{"formula": "fluorinated hexagonal (wurtzite) ZnO(10-10) with a surface F density of 11.9 nm⁻²", "case": "C atom (bonded to H and 2 C) of intact adsorbed hexafluoroacetylacetone (enol), surface coverage 0.75 nm⁻²", "xc": "HSE06 ΔSCF on r2SCAN+rVV10 geometries", "remark": "not checked against measurements; the surface is metastable, as it has a lower form; at best metastable, as a reacted form is lower; a bond of the surface opens; less sure, as electrons probably drifted into a level that the hole pulls down", "chemical shift ΔEb of the C 1s binding energy relative to the C site bonded to H and 2 C in gas-phase hfacH [eV]": 0.31}